First-principles data

compound, case, method, remark, Ec − ε(1+/1-) [eV], Ec − ε(1-/2-) [eV]
rhombohedral AlF3, Ni at an interstitial site, HSE, a lower state may be missing; less sure for a partly filled d or f shell; the host's gap may be too narrow; this method missed its lab check, 1.75, 0.57